monoclinic HfO2 (P21/c), C on O's site next to Sr on Hf's site; r2SCAN; energy of the lowest-lying structure found with net charge -4 and pair distance 3.84 Å, referenced to the closest pair -1.07 eV; energy of the lowest-lying structure found with net charge -4 and pair distance 4.02 Å, referenced to the closest pair -0.90 eV; energy of the lowest-lying structure found with net charge -4 and pair distance 4.24 Å, referenced to the closest pair -0.88 eV; energy of the lowest-lying structure found with net charge -4 and pair distance 4.36 Å, referenced to the closest pair -0.96 eV; energy of the lowest-lying structure found with net charge -4 and pair distance 4.45 Å, referenced to the closest pair -0.86 eV; energy of the lowest-lying structure found with net charge -4 and pair distance 4.49 Å, referenced to the closest pair -0.61 eV
zinc-blende InP, nitrogen–magnesium defect pair (NP–MgIn); r2SCAN; energy of the lowest-lying structure found with net charge -1 and pair distance 4.9 Å, referenced to the closest pair 0.40 eV
B4 ZnO, vacancy–sodium defect pair (VO–NaZn); r2SCAN; energy of the lowest-lying structure found with net charge +1 and pair distance 3.23 Å, referenced to the closest pair 0.44 eV; energy of the lowest-lying structure found with net charge +1 and pair distance 3.79 Å, referenced to the closest pair 0.53 eV; energy of the lowest-lying structure found with net charge +1 and pair distance 4.57 Å, referenced to the closest pair 0.55 eV
wurtzite GaN (P6₃mc), beryllium–aluminum defect pair (BeGa–AlGa); r2SCAN; energy of the lowest-lying structure found with net charge -1 and pair distance 4.5 Å, referenced to the closest pair -0.03 eV
C (Fd3̄m), germanium–germanium defect pair (GeC–GeC); r2SCAN; energy of the lowest-lying structure found with net charge 0 and pair distance 2.52 Å, referenced to the closest pair -2.79 eV; energy of the lowest-lying structure found with net charge 0 and pair distance 2.95 Å, referenced to the closest pair -3.02 eV; energy of the lowest-lying structure found with net charge 0 and pair distance 3.56 Å, referenced to the closest pair -2.73 eV
rock-salt MgO, gallium–aluminum defect pair (GaMg–AlMg); r2SCAN; energy of the lowest-lying structure found with net charge +2 and pair distance 4.21 Å, referenced to the closest pair 0.02 eV
rhombohedral perovskite LaAlO₃, vacancy–nitrogen defect pair (VLa–NO); r2SCAN; energy of the lowest-lying structure found with net charge -4 and pair distance 4.56 Å, referenced to the closest pair -0.12 eV; energy of the lowest-lying structure found with net charge -4 and pair distance 4.64 Å, referenced to the closest pair -0.14 eV; energy of the lowest-lying structure found with net charge -4 and pair distance 4.65 Å, referenced to the closest pair -0.14 eV; energy of the lowest-lying structure found with net charge -4 and pair distance 4.74 Å, referenced to the closest pair -0.16 eV
2H-MoS₂, chlorine–carbon defect pair (ClS–CS); r2SCAN; energy of the lowest-lying structure found with net charge -1 and pair distance 4.44 Å, referenced to the closest pair 0.32 eV; energy of the lowest-lying structure found with net charge -1 and pair distance 4.77 Å, referenced to the closest pair 0.91 eV
diamond cubic Si, tin–gallium defect pair (SnSi–GaSi); r2SCAN; energy of the lowest-lying structure found with net charge -1 and pair distance 3.85 Å, referenced to the closest pair -0.01 eV; energy of the lowest-lying structure found with net charge -1 and pair distance 4.52 Å, referenced to the closest pair -0.05 eV; energy of the lowest-lying structure found with net charge -1 and pair distance 5.45 Å, referenced to the closest pair -0.04 eV
4H-SiC, beryllium–boron defect pair (BeSi–BC); r2SCAN (remark: B_C–Be_Si can rearrange into a lower defect); energy of the lowest-lying structure found with net charge -3 and pair distance 3.61 Å, referenced to the closest pair -0.92 eV
c-BN, vacancy–carbon defect pair (VN–CN); r2SCAN (remark: C_N–v_N can rearrange into a lower defect); energy of the lowest-lying structure found with net charge +2 and pair distance 3.61 Å, referenced to the closest pair 0.73 eV
rutile SnO₂ (P4₂/mnm), nitrogen–fluorine defect pair (NO–FO); r2SCAN; energy of the lowest-lying structure found with net charge 0 and pair distance 4.12 Å, referenced to the closest pair 0.35 eV; energy of the lowest-lying structure found with net charge 0 and pair distance 4.13 Å, referenced to the closest pair 0.33 eV; energy of the lowest-lying structure found with net charge 0 and pair distance 4.71 Å, referenced to the closest pair 0.43 eV; energy of the lowest-lying structure found with net charge 0 and pair distance 4.76 Å, referenced to the closest pair 0.41 eV
wurtzite AlN (P63mc), C on N's site next to Li on Al's site; r2SCAN (remark: C_N–Li_Al can rearrange into a lower defect); energy of the lowest-lying structure found with net charge -3 and pair distance 3.08 Å, referenced to the closest pair -0.64 eV; energy of the lowest-lying structure found with net charge -3 and pair distance 3.64 Å, referenced to the closest pair -0.79 eV; energy of the lowest-lying structure found with net charge -3 and pair distance 4.37 Å, referenced to the closest pair -0.85 eV
beta-Ga₂O₃ (C2/m), zinc–fluorine defect pair (ZnGa–FO); r2SCAN; energy of the lowest-lying structure found with net charge 0 and pair distance 3.3 Å, referenced to the closest pair 0.52 eV; energy of the lowest-lying structure found with net charge 0 and pair distance 3.55 Å, referenced to the closest pair 0.53 eV; energy of the lowest-lying structure found with net charge 0 and pair distance 4.29 Å, referenced to the closest pair 0.46 eV; energy of the lowest-lying structure found with net charge 0 and pair distance 4.49 Å, referenced to the closest pair 0.54 eV
cubic GaAs, selenium–sulfur defect pair (SeAs–SAs); r2SCAN; energy of the lowest-lying structure found with net charge +2 and pair distance 5.67 Å, referenced to the closest pair -0.09 eV
zinc-blende SiGe, tin–phosphorus defect pair (SnGe–PGe), ordered alloy; r2SCAN (remark: P_Ge–Sn_Ge(+1) can rearrange into a lower defect); energy of the lowest-lying structure found with net charge +1 and pair distance 5.55 Å, referenced to the closest pair 0.03 eV